Computed values

an extra Rh atom in amorphous TeO2, charge -1, mean over cells' lowest sites / r²SCAN (remark: this method missed its lab check; a learned potential made the glass) / NN distance around Rh 2.06 Å